Calculations on the Pt(001)/P4mm-PbTiO₃(001)/Pt(001) junction in short circuit (17 cation planes thick, ending in PbO, fcc Pt strained to fit the film, abrupt single-domain model, with Ca in place of all the outermost cations at its top interface, polarized away from the top interface, at the interface that the polarization points away from) with r2SCAN+rVV10 (remark: not checked against measurements) yield a density of atomic contacts across the interface between film-side O and electrode-side Pt of 6.6 per nm², a shortest distance from a film oxygen atom to an electrode platinum atom of 1.95 Å, an average contact length d_avg from oxygen in the film to platinum in the electrode of 1.95 Å, a density of atomic contacts across the interface between film-side Ca and electrode-side Pt of 6.6 per nm², a shortest distance from a film calcium atom to an electrode platinum atom of 2.94 Å and an average contact length d_avg from calcium in the film to platinum in the electrode of 2.94 Å.